Simulation summary

NiCl2(10-14) slab, ligand transfer Cl* + Hdmae → dmae* + HCl (dmae = 2-dimethylaminoethoxide), which hands dmae to a top Ni atom (originally bonded to 5 Cl), 1.44 nm² cell / r2SCAN+rVV10 / qTS(Cl) of the reacting atom (Bader) -0.62 e / qTS(H) of the reacting atom (Bader) 0.53 e / qTS(O) of the reacting atom (Bader) -1.17 e
chlorinated monoclinic HfO2(-111), with 9.2 Cl per nm², ligand transfer Cl* + HBr → Br* + HCl, which hands Br to a top Hf atom (originally bonded to 4 O and 3 Cl), 1.31 nm² cell / r2SCAN+rVV10 (remark: includes the strain of a crowded layer) / qTS(Cl) of the reacting atom (Bader) -0.50 e / qTS(H) of the reacting atom (Bader) 0.37 e / qTS(Br) of the reacting atom (Bader) -0.52 e
hydroxylated bixbyite Y2O3(111), with 3.1 bridging OH per nm², etch step *Y + *OH + HCl(g) + H2O(g) → *Y-Cl + H2O(g) + H2O(g) (HCl turning OH into H2O, with H2O as the proton's relay), 1.94 nm² cell / r2SCAN+rVV10 / qTS(Cl) of the reacting atom (Bader) -0.60 e